Within LC-ωPBE-D3(BJ)/SMD//B3LYP-D4, Si-C bond rupture in the Si(OH)3-C2H5 model cluster by acid hydrolysis with H3O⁺(aq), representing a pristine or plasma-processed low-k film (3 extra explicit H2O, [etchant] = 1 M, direct, adduct-free alternative to the lowest pathway found) (remark: this method missed its lab check; probably too high, as the hydronium must stay beside the bond) is found to have a Gibbs energy barrier at 25 °C (largest rise from the reactants or any minimum reached first) of 200.1 kJ/mol.
the aqueous cleavage of the Si-Si bond of Si(OH)3-SiH2F (a cluster model of silicon) by water (3 further explicit waters, in pure water, associative path) was studied in DLPNO-CCSD(T)/CBS//B3LYP-D4 plus ωB97M-V/SMD solvation (remark: this method missed its lab check), where its Gibbs energy barrier at 25 °C (largest rise from the reactants or any minimum reached first) equals 114.2 kJ/mol and its log10 of the Eyring rate per bond in s⁻¹ (25 °C, in pure water) equals -7.2.
Within LC-ωPBE-D3(BJ)/SMD//B3LYP-D4, the aqueous cleavage of the Si-C bond of SiF3-C≡CH (a cluster model of a low-k film, as made or after a plasma) by OH⁻ (3 extra explicit H2O, [etchant] = 1 M, associative pathway) (remark: this method missed its lab check) is found to have a Gibbs energy barrier at 25 °C (largest rise from the reactants or any minimum reached first) of 96.4 kJ/mol and a log10 of the Eyring rate per bond in s⁻¹ (25 °C, 1 mol/L of etchant) of -4.1.
the aqueous cleavage of the Si-Si bond of SiH3-SiH3 (a cluster model of silicon) by HF (4 further explicit waters, etchant at 1 mol/L, associative path) was studied in ωB97M-V/C-PCM//B3LYP-D4 (remark: this method missed its lab check; a structure keeps a stray imaginary mode), where its Gibbs energy barrier at 25 °C (largest rise from the reactants or any minimum reached first) equals 106.7 kJ/mol and its log10 of the Eyring rate per bond in s⁻¹ (25 °C, 1 mol/L of etchant) equals -5.9.
the solution-phase oxidation by HO2⁻ of the Ge–Si linkage in Ge(OH)2F–SiH3 (a cluster mimicking SiGe, with water as solvent) (multistep oxidation in 1 M etchant with 3 extra explicit solvent waters) was studied in PBE0-D3(BJ)/SMD//B3LYP-D4 (remark: this method missed its lab check; another path, with a much lower barrier, may be taken instead; ωB97M-V's barriers for Ge and SiGe are far above those from measured etch rates), where its Gibbs energy barrier at 25 °C (largest rise from the reactants or any minimum reached first) equals 35.1 kJ/mol and its log10 of the Eyring rate per bond in s⁻¹ (25 °C, 1 mol/L of etchant) equals 6.6.
Si–O bond cleavage in Si(OH)F2-OSi(OH)3 (SiO2 cluster model) by two HF molecules in aqueous solution (microsolvated by 3 additional H2O, c(preassociated etchant) = 1 mol/L, associative path) was studied in ωB97M-V/SMD//B3LYP-D4 (remark: this method missed its lab check), where its Gibbs energy barrier at 25 °C (largest rise from the reactants or any minimum reached first) equals 33.4 kJ/mol and its log10 of the Eyring rate per bond in s⁻¹ (25 °C, 1 mol/L of preassociated etchant) equals 6.9.
the aqueous HF + H3PO4 etch step that breaks the Si-N bond of the SiCN model cluster Si(CH3)(OH)2-NHSiH3 (microsolvated by 3 additional H2O, c(preassociated etchant) = 1 mol/L, associative path) was studied in ωB97M-V/SMD//B3LYP-D4 (remark: this method missed its lab check; ωB97M-V's Si-N barriers are far below those from measured etch rates), where its Gibbs energy barrier at 25 °C (largest rise from the reactants or any minimum reached first) equals 35.2 kJ/mol and its log10 of the Eyring rate per bond in s⁻¹ (25 °C, 1 mol/L of preassociated etchant) equals 6.6.
the aqueous oxidation of the Si-P bond of SiH2(OH)-PH2 (a cluster model of phosphorus-doped silicon) by ClO⁻ (3 further explicit waters, etchant at 1 mol/L, multistep oxidation) was studied in LC-ωPBE-D3(BJ)/SMD//B3LYP-D4 (remark: this method missed its lab check; only the oxidant's O transfer was searched, and its Cl transfer may be much faster), where its Gibbs energy barrier at 25 °C (largest rise from the reactants or any minimum reached first) equals 66.3 kJ/mol and its log10 of the Eyring rate per bond in s⁻¹ (25 °C, 1 mol/L of etchant) equals 1.2.
Within r2SCAN-D4/SMD//B3LYP-D4, the aqueous cleavage of the Si-Si bond of SiF3-SiH2PH2 (a cluster model of phosphorus-doped silicon) by F⁻ (3 extra explicit H2O, [etchant] = 1 M, associative pathway) (remark: this method missed its lab check) is found to have a Gibbs energy barrier at 25 °C (largest rise from the reactants or any minimum reached first) of 61.3 kJ/mol and a log10 of the Eyring rate per bond in s⁻¹ (25 °C, 1 mol/L of etchant) of 2.0.
hydrolytic cleavage of the silicon–nitrogen bond of the SiCN model compound SiF3-NHSi(CH3)3 by H3O⁺ in aqueous acid (3 extra explicit H2O, [etchant] = 1 M, associative alternative to the lowest pathway found) was studied in r2SCAN-D4/SMD//B3LYP-D4 (remark: this method missed its lab check; probably too high, as the hydronium must stay beside the bond; ωB97M-V's Si-N barriers are far below those from measured etch rates), where its Gibbs energy barrier at 25 °C (largest rise from the reactants or any minimum reached first) equals 55.4 kJ/mol.
Within r2SCAN-D4/SMD//B3LYP-D4, water attack on the SiN_x model cluster Si(OH)3-NHSiH3 in the aqueous phase with rupture of the Si–N bond (neat H₂O, 6 added explicit H₂O, associative route other than the lowest-lying one located) (remark: this method missed its lab check; ωB97M-V's Si-N barriers are far below those from measured etch rates) is found to have a Gibbs energy barrier at 25 °C (largest rise from the reactants or any minimum reached first) of 59.8 kJ/mol.
Within ωB97M-V/SMD//B3LYP-D4, the reaction of the F⁻ anion with the silicon nitride model compound Si(OH)3-NHSiH3 to break the Si–N bond under aqueous conditions (4 extra explicit H2O, [etchant] = 1 M, associative pathway) (remark: this method missed its lab check; ωB97M-V's Si-N barriers are far below those from measured etch rates) is found to have a Gibbs energy barrier at 25 °C (largest rise from the reactants or any minimum reached first) of 58.8 kJ/mol, a log10 of the Eyring rate per bond in s⁻¹ (25 °C, 1 mol/L of etchant) of 2.5 and a log10 of the second-order Eyring rate constant per bond in L mol⁻¹ s⁻¹ (25 °C, dilute limit) of 2.5.
Within LC-ωPBE-D3(BJ)/SMD//B3LYP-D4, the aqueous cleavage of the Ge-H bond of Ge(GeH3)3-H (a cluster model of germanium) by acid hydrolysis with H3O⁺ (direct reaction in 1 M etchant without forming an adduct, 3 extra explicit solvent waters) (remark: this method missed its lab check; ωB97M-V's barriers for Ge and SiGe are far above those from measured etch rates) is found to have a Gibbs energy barrier at 25 °C (largest rise from the reactants or any minimum reached first) of 149.6 kJ/mol and a log10 of the Eyring rate per bond in s⁻¹ (25 °C, 1 mol/L of etchant) of -13.4.
the aqueous oxidation of the Si-Si bond of SiF3-SiH2OH (a cluster model of silicon) by HO2⁻ (3 further explicit waters, etchant at 1 mol/L, an alternative to the lowest path found, multistep oxidation) was studied in PBE0-D3(BJ)/SMD//B3LYP-D4 (remark: this method missed its lab check), where its Gibbs energy barrier at 25 °C (largest rise from the reactants or any minimum reached first) equals 58.1 kJ/mol.
Within ωB97M-V/SMD//B3LYP-D4, Ge–N bond cleavage in GeF3-NH2 (a cluster model of the oxidized germanium nitride surface) by F⁻ in aqueous solution (3 extra explicit H2O, [etchant] = 1 M, associative pathway) (remark: this method missed its lab check) is found to have a Gibbs energy barrier at 25 °C (largest rise from the reactants or any minimum reached first) of 72.2 kJ/mol and a log10 of the Eyring rate per bond in s⁻¹ (25 °C, 1 mol/L of etchant) of 0.1.
the OH⁻-mediated aqueous cleavage, with N(CH3)4⁺, of the Si-Si bond of Si(OH)F-Si on a cage edge, in a ten-atom silicon cluster model capped with H mimicking a (100) face (microsolvated by 3 additional H2O, c(preassociated etchant) = 1 mol/L, associative path) was studied in ωB97M-V/C-PCM//B3LYP-D4 (remark: this method missed its lab check), where its Gibbs energy barrier at 25 °C (largest rise from the reactants or any minimum reached first) equals 51.1 kJ/mol and its log10 of the Eyring rate per bond in s⁻¹ (25 °C, 1 mol/L of preassociated etchant) equals 3.8.
the Si–C cleavage reaction Si(OH)2F–CH3 + H2O in aqueous solution (ethylenediamine-assisted, cluster model of low-k OSG) (3 extra explicit H2O, [etchant] = 1 M, associative pathway) was studied in r2SCAN-D4/SMD//B3LYP-D4 (remark: this method missed its lab check), where its Gibbs energy barrier at 25 °C (largest rise from the reactants or any minimum reached first) equals 121.5 kJ/mol and its log10 of the Eyring rate per bond in s⁻¹ (25 °C, 1 mol/L of etchant) equals -8.5.
Within LC-ωPBE-D3(BJ)/SMD//B3LYP-D4, the aqueous cleavage of the Ge-O bond of GeH(SiH3)2-OH (a cluster model of SiGe) by H2O2 (keeping its O-O bond) (3 further explicit waters, etchant at 1 mol/L, an alternative to the lowest path found, associative path) (remark: this method missed its lab check) is found to have a Gibbs energy barrier at 25 °C (largest rise from the reactants or any minimum reached first) of 94.9 kJ/mol.
Within ωB97M-V/SMD//B3LYP-D4, cleavage of the Si–O bond in Si(CH3)(OH)2-OSiH3, a molecular model of low-k organosilicate glass, by aqueous HF (1 extra explicit H2O, 1 M etchant, associative mechanism) (remark: this method missed its lab check) is found to have a Gibbs energy barrier at 25 °C (largest rise from the reactants or any minimum reached first) of 86.2 kJ/mol, a log10 of the Eyring rate per bond in s⁻¹ (25 °C, 1 mol/L of etchant) of -2.3 and a log10 of the second-order Eyring rate constant per bond in L mol⁻¹ s⁻¹ (25 °C, dilute limit) of -2.3.
Within LC-ωPBE-D3(BJ)/SMD//B3LYP-D4, hydrolytic cleavage of the titanium–oxygen bond of the TiO2 model compound Ti(OH)F2-OTi(OH)3 by H3O⁺ in aqueous acid (hydrolysis reaction, 3 additional explicit waters, etchant concentration 1 mol/L) (remark: this method missed its lab check; the metal has fewer neighbors than in many solids, so may react far more easily than its film; the metal may hold too few waters; ωB97M-V's barriers on metals are below measured ones; forms with a further bridge, which can be much lower, were left out) is found to have a Gibbs energy barrier at 25 °C (largest rise from the reactants or any minimum reached first) of 43.3 kJ/mol and a log10 of the Eyring rate per bond in s⁻¹ (25 °C, 1 mol/L of etchant) of 5.2.
Within PBE0-D3(BJ)/SMD//B3LYP-D4, the aqueous cleavage of the Nb-N bond of NbO(OH)2-NHNbO(OH)2 (a cluster model of the oxidised surface of a nitride of Nb) by H2O2 (keeping its O-O bond) (3 further explicit waters, etchant at 1 mol/L, a path on which the metal first binds the new group) (remark: this method missed its lab check; the metal has fewer neighbors than in many solids, so may react far more easily than its film; the metal may hold too few waters; ωB97M-V's barriers on metals are below measured ones; forms with a further bridge, which can be much lower, were left out) is found to have a Gibbs energy barrier at 25 °C (largest rise from the reactants or any minimum reached first) of 7.8 kJ/mol and a log10 of the Eyring rate per bond in s⁻¹ (25 °C, 1 mol/L of etchant) of 11.4.
the aqueous cleavage of the Sn-O bond of Sn(CH3)2(OH)-OSn(OH)2CH3 (a cluster model of a tin-oxo resist) by F⁻ (pathway with the entering group first bound to the metal, at 1 M etchant with 3 more explicit waters) was studied in ωB97M-V/SMD//B3LYP-D4 (remark: this method missed its lab check; rough, as its top isn't a saddle; the metal has fewer neighbors than in many solids, so may react far more easily than its film; the metal may hold too few waters; ωB97M-V's barriers on metals are below measured ones; forms with a further bridge, which can be much lower, were left out), where its Gibbs energy barrier at 25 °C (largest rise from the reactants or any minimum reached first) equals 26.2 kJ/mol and its log10 of the Eyring rate per bond in s⁻¹ (25 °C, 1 mol/L of etchant) equals 8.2.
OH⁻-mediated Ge–Si bond breaking with N(CH3)4⁺ participation in the SiGe model compound GeH2(OH)-SiH3 in water (3 additional explicit water molecules, 1 M preassociated etchant, direct pathway without an adduct, not the lowest pathway found) was studied in LC-ωPBE-D3(BJ)/SMD//B3LYP-D4 (remark: this method missed its lab check; ωB97M-V's barriers for Ge and SiGe are far above those from measured etch rates), where its Gibbs energy barrier at 25 °C (largest rise from the reactants or any minimum reached first) equals 102.8 kJ/mol.
Within ωB97M-V/C-PCM//B3LYP-D4, the Si-C bond-breaking step in the aqueous etch of Si(OH)2F-CH3 (low-k organosilicate glass cluster model) by two HF (3 further explicit H2O molecules, [etchant] 1 M, preassociated, second alternative path, associative pathway) (remark: this method missed its lab check) is found to have a Gibbs energy barrier at 25 °C (largest rise from the reactants or any minimum reached first) of 161.7 kJ/mol.